Within DFT-r2SCAN, trigonal BaZn$_{2}$As$_{2}$ (No. 164) is found to have an elastic shear modulus of 35 GPa and a Young's modulus E of 87 GPa.
orthorhombic BaLaCuTe$_{3}$ (No. 62) was studied in r2SCAN+rVV10, where its elastic shear modulus equals 19 GPa and its Young's modulus E equals 50 GPa.
Within DFT-r2SCAN, La2SeF4 (R-3m) is found to have an elastic shear modulus of 44 GPa and a Young's modulus E of 116 GPa.
Within r2SCAN+rVV10, orthorhombic YFe$_{4}$Ge$_{2}$ (No. 58) is found to have an elastic shear modulus of 68 GPa and a Young's modulus E of 172 GPa.
orthorhombic TbPdGa$_{2}$ (No. 63) was studied in DFT-r2SCAN, where its elastic shear modulus equals 55 GPa and its Young's modulus E equals 140 GPa.
orthorhombic AgMg$_{2}$GaS$_{4}$ (No. 31) was studied in DFT-r2SCAN, where its elastic shear modulus equals 21 GPa and its Young's modulus E equals 56 GPa.
rhombohedral La$_{4}$Ir$_{2}$Cl (No. 166) was studied in r2SCAN+D4, where its elastic shear modulus equals 15 GPa and its Young's modulus E equals 40 GPa.
Within r2SCAN+rVV10, triclinic BaBS$_{3}$ (No. 1) is found to have an elastic shear modulus of 13 GPa and a Young's modulus E of 34 GPa.
Within r2SCAN+rVV10, hexagonal CaCu$_{2}$Zn$_{3}$ (No. 191) is found to have an elastic shear modulus of 42 GPa and a Young's modulus E of 108 GPa.
cubic BiMn$_{7}$O$_{12}$ was studied in DFT-r2SCAN, where its elastic shear modulus equals 72 GPa and its Young's modulus E equals 194 GPa.
Within DFT-r2SCAN, NaErP2S6 (P-1) is found to have an elastic shear modulus of 17 GPa and a Young's modulus E of 43 GPa.
tetragonal MnZn$_{2}$ (No. 141) was studied in DFT-r2SCAN, where its elastic shear modulus equals 50 GPa and its Young's modulus E equals 127 GPa.
rhombohedral Mg$_{2}$ScSbO$_{6}$ (No. 146) was studied in DFT-r2SCAN, where its elastic shear modulus equals 99 GPa and its Young's modulus E equals 248 GPa.
orthorhombic Sc$_{4}$Sb$_{3}$Se (No. 65) was studied in r2SCAN+rVV10, where its elastic shear modulus equals 47 GPa and its Young's modulus E equals 116 GPa.
Within DFT-r2SCAN, Zr4MnCu (P4/mcc) is found to have an elastic shear modulus of 10 GPa and a Young's modulus E of 30 GPa.
Within DFT-r2SCAN, La2Ni4ZnGe3 (P-4m2) is found to have an elastic shear modulus of 38 GPa and a Young's modulus E of 102 GPa.
Within r2SCAN+rVV10, orthorhombic ordered Mg$_{0.8}$Cd$_{0.2}$Se (No. 36) is found to have an elastic shear modulus of 16 GPa and a Young's modulus E of 44 GPa.
orthorhombic LaRh$_{2}$Ge (No. 63) was studied in DFT-r2SCAN, where its elastic shear modulus equals 42 GPa and its Young's modulus E equals 113 GPa.
Within DFT-r2SCAN, monoclinic ordered AgGaTe$_{0.5}$S$_{1.5}$ (No. 5) is found to have an elastic shear modulus of 18 GPa and a Young's modulus E of 50 GPa.
monoclinic Lu$_{2}$Co$_{2}$P$_{2}$N (No. 12) was studied in DFT-r2SCAN, where its elastic shear modulus equals 79 GPa and its Young's modulus E equals 199 GPa.
Within r2SCAN+rVV10, monoclinic Mn$_{4}$FeGa (No. 12) is found to have an elastic shear modulus of 76 GPa and a Young's modulus E of 183 GPa.
Na2LiAlP2 (Ibam) was studied in r2SCAN+rVV10, where its elastic shear modulus equals 29 GPa and its Young's modulus E equals 71 GPa.
Within DFT-r2SCAN, monoclinic RbZnBr$_{3}$ (No. 4) is found to have an elastic shear modulus of 3 GPa and a Young's modulus E of 9 GPa.
Within DFT-r2SCAN, L21 ScNi$_{2}$Sn is found to have an elastic shear modulus of 59 GPa and a Young's modulus E of 155 GPa.
Within DFT-r2SCAN, tetragonal SrCoAsH (No. 129) is found to have an elastic shear modulus of 43 GPa and a Young's modulus E of 105 GPa.
MnPt5 (Cmmm) was studied in DFT-r2SCAN, where its elastic shear modulus equals 85 GPa and its Young's modulus E equals 228 GPa.
Within DFT-r2SCAN, tetragonal V$_{2}$Pt$_{3}$ (No. 139) is found to have an elastic shear modulus of 115 GPa and a Young's modulus E of 295 GPa.
Within r2SCAN+rVV10, monoclinic HgCd$_{2}$Se$_{3}$ (No. 9) is found to have an elastic shear modulus of 14 GPa and a Young's modulus E of 38 GPa.
monoclinic Na$_{2}$ZnGe$_{2}$S$_{6}$ (No. 9) was studied in DFT-r2SCAN, where its elastic shear modulus equals 15 GPa and its Young's modulus E equals 37 GPa.
α-HgS was studied in r2SCAN+rVV10, where its elastic shear modulus equals 15 GPa and its Young's modulus E equals 37 GPa.
Within DFT-r2SCAN, AgAsO3 (R-3) is found to have an elastic shear modulus of 32 GPa and a Young's modulus E of 88 GPa.
Within r2SCAN+U, rhombohedral Ba$_{7}$Ca$_{2}$Mn$_{3}$Nb$_{2}$O$_{20}$ (No. 166) is found to have an elastic shear modulus of 44 GPa and a Young's modulus E of 114 GPa.